Within r2SCAN on HSE06 geometries, Ta on Zr's site next to interstitial H in monoclinic ZrO2 (P21/c) (charge -1, spin 1/2, about C1 symmetry, nucleus: O with 2 Zr at 2.03 to 2.16 Å and 1 Ta at 2.07 Å, 2.07 Å from the atom with the most spin) is found to have a quadrupole coupling eQVzz/h of ¹⁷O of -1.08 MHz and a net spin on the atom (in its Voronoi cell) of 0.033 electrons.

Within HSE, Cl on O's site next to Ga on Al's site in alpha-Al2O3 (R-3c) (charge +2, spin 1/2, about C1 symmetry, nucleus: O with 3 Al at 1.87 to 2.04 Å and 1 Ga at 2.11 Å, 2.64 Å from the atom with the most spin) (remark: the sign means little, as η is near 1) is found to have a quadrupole coupling eQVzz/h of ¹⁷O of 1.99 MHz and a field-gradient asymmetry η of 0.91.